Computed values

With rev-vdW-DF2, we obtain for the band of the symmetric Si-C stretch of CH3 bonded to Si (mixed with the Al-O stretch of O bonded to three Al and Si; one mode per cell) at the reacting site after the step SiMe3(NMe2) → SiMe3* + NMe2* on Al2O3(0001) (α phase, bare surface) (1.4 nm² per periodic cell) (remark: other bonds also changed, which the equation doesn't show; the product may have lower forms) a mean length of the stretching bonds of 1.875 Å. Calculations on the reaction SiH2I2(g) → SiH2I* + I* (dissociative adsorption; SiH2I goes to the Si rest atom and I to the Si adatom) at an adatom and the nearest rest atom (bare Si and bare Si) on clean Si(111)-2×2 with adatoms (1.54 nm² cell) with r2SCAN+rVV10 (remark: this method missed its lab check on barriers) yield an activation barrier (from the adsorbed state) of 0.26 eV, a transition-state energy (relative to the separated reactants) of -0.35 eV, a reverse barrier of 2.10 eV and an overall barrier (largest rise from any state to a later one) of 0.26 eV.